Simulation summary

ScNi2Ge [P63/mmc]
functional: DFT-r2SCAN
number of 4p electrons per germanium atom in filled states: 3.3
centroid of the occupied Ge 4p PDOS (E$_F$ = 0): -3.68 eV

Al3 Sb3 Zr10 [P$\bar{6}$2m, No. 189]
functional: DFT-r2SCAN
number of 4d electrons per zirconium atom in filled states: 3.1
centroid of the occupied Zr 4d PDOS (E$_F$ = 0): -1.68 eV
number of 3p electrons per aluminum atom in filled states: 2.5
centroid of the occupied Al 3p PDOS (E$_F$ = 0): -1.90 eV
number of 5s electrons per antimony atom in filled states: 1.4
centroid of the occupied Sb 5s PDOS (E$_F$ = 0): -10.41 eV

La3RhSn [Amm2]
functional: DFT-r2SCAN
number of 5d electrons per lanthanum atom in filled states: 2.1
centroid of the occupied La 5d PDOS (E$_F$ = 0): -1.83 eV
number of 4f electrons per lanthanum atom in filled states: 0.2
centroid of the occupied La 4f PDOS (E$_F$ = 0): -1.69 eV
number of 4d electrons per rhodium atom in filled states: 8.2
centroid of the occupied Rh 4d PDOS (E$_F$ = 0): -2.90 eV

As1 Cl6 Cu1 Fr2 [Fm$\bar{3}$m, No. 225]
functional: r²SCAN+rVV10
number of 3d electrons per copper atom in filled states: 9.8
centre of gravity of the occupied Cu 3d states with respect to the top of the valence band: -1.19 eV
number of 4s electrons per arsenic atom in filled states: 2.0
centre of gravity of the occupied As 4s states with respect to the top of the valence band: -10.63 eV
number of 4p electrons per arsenic atom in filled states: 2.3
number of 3p electrons per chlorine atom in filled states: 5.5